Simulation summary

BaPdO(AsO₄) (space group C2/c, #15) by r2SCAN shifted to the HSE06 gap => n(589 nm) 1.62
Sr2RhO3 (space group Immm) by r2SCAN shifted to the HSE06 gap => n(589 nm) 1.99
Rb6Co3Cl14 (space group P1) by r2SCAN+U+rVV10 shifted to the HSE06 gap => refractive index at 589 nm nearly parallel to a* 1.84, principal index of refraction at λ = 589 nm with vibration direction 9° from c 1.89, 589 nm refractive index along an indicatrix axis inclined at 22° to b 1.94
Na4Ce3PmS8 (space group R-3m) by r2SCAN shifted to the HSE06 gap => refractive index for 589 nm light polarised normal to the c axis 2.18, index of refraction along c at a wavelength of 589 nm 2.05
Rb₄LiCu₃F₁₂ (space group I4/mmm, #139) by r2SCAN shifted to the HSE06 gap => n(589 nm) 1.56
TiGeSe₃ (space group P1̄, #2) by r2SCAN+rVV10 shifted to the HSE06 gap => principal refractive index at 589 nm (52° from a) 2.25, 589 nm refractive index along an indicatrix axis inclined at 25° to b 3.00, index of refraction at 589 nm almost perpendicular to the ab-plane 2.92
Na2CeNdSe4 (space group P2/m) by r2SCAN+rVV10 shifted to the HSE06 gap => RI (589 nm, ⊥ bc plane) 2.18, refractive index for 589 nm light polarised parallel to the b-axis 2.31, index of refraction along c at a wavelength of 589 nm 2.32
C₁₂H₁₁Cl₂N₃Zn (space group P1̄, #2) by r2SCAN+rVV10 shifted to the HSE06 gap => n(589 nm) 2.89
CsAt2 (space group I4/mmm) by r2SCAN+rVV10 shifted to the HSE06 gap => n(589 nm) 3.52
Fe3(AsO4)2(O2)4 (space group P-1) by r2SCAN+U shifted to the HSE06 gap => 589 nm refractive index along an indicatrix axis inclined at 24° to b 1.77, principal refractive index at 589 nm (31° from a) 2.05, principal index of refraction at λ = 589 nm with vibration direction 46° from c 2.08
Ba₃VO₆ (space group Cmc2₁, #36) by r2SCAN shifted to the HSE06 gap => n(589 nm) 1.58
Zr₂ICl₅ (space group Amm2, #38) by r2SCAN+rVV10 shifted to the HSE06 gap => n(589 nm) 1.56